Computed values

compound & symmetry & method & modulus of rigidity [GPa] & Young's modulus of elasticity [GPa] \\
\hline
Ti8ScN9 & I4/mmm, tetragonal & r2SCAN & 196 & 479 \\
TaCu5La2Ba4O14 & P4/mbm, tetragonal & PBEsol & 53 & 136 \\
Al7Cu9Te16 & P-4, tetragonal & r2SCAN & 23 & 61 \\
Er2SrTe4 & P2/m, monoclinic & r2SCAN+rVV10 & 23 & 57 \\
trititanium tetranitride & Cmmm, orthorhombic & r2SCAN & 162 & 394 \\
lithium gallium disulfide & I-42d, tetragonal & r2SCAN & 24 & 62 \\
Mo2Rb3O8 & C2/m, monoclinic & r2SCAN+U & 12 & 31 \\
HfCoLa2O6 & P21/c, monoclinic & r2SCAN+U & 66 & 173 \\
AuLuO2 & R-3m, rhombohedral & r2SCAN & 32 & 89 \\
Hf2In4Sn & P4/mbm & PBEsol & 53 & 132 \\
Cu3AuO4 & P-6m2 & r2SCAN & 49 & 134 \\
CoDySi & Pnma, orthorhombic & r2SCAN & 62 & 154 \\
V28O43 & P2, monoclinic & r2SCAN & 68 & 178 \\
Ba2IrO4 & C2 & r2SCAN & 35 & 93 \\
AlFeO3 & C2/m, monoclinic & r2SCAN+U & 87 & 224 \\
3R-silver gallate & - & r2SCAN+rVV10 & 48 & 132 \\
LiBS2 & Pna21 & r2SCAN & 42 & 105 \\
Al2Mg3Ge3As8 & I-43m, cubic & PBEsol & 24 & 64 \\
Mo7Se8 & P-1, triclinic & r2SCAN & 34 & 84 \\
TiGe2O6 & C2 & r2SCAN & 18 & 43 \\
LiCuMgSiO4 & Pc & r2SCAN & 40 & 108 \\
Li8Zn2As2Se3 & R-3m & r2SCAN+rVV10 & 33 & 79 \\
ordered In0.5Ga1.5O3 & P-1, triclinic & r2SCAN & 70 & 184 \\
Ti18S19 & Cm & r2SCAN & 99 & 240 \\